{"compound": "W2RuB2", "space_group": "Immm", "method": "r²SCAN", "unscreened Drude plasma frequency ħω_p [eV]": 4.62, "minimum unscreened plasma energy over polarizations [eV]": 3.37, "localised surface plasmon Q factor (−ε1/ε2) for 633 nm light": 0.00, "total solar absorptance of an opaque surface [%]": 38, "visible light transmission (VLT) through a 10 nm film [%]": 16, "hyperbolic bandwidth [eV]": 0.00}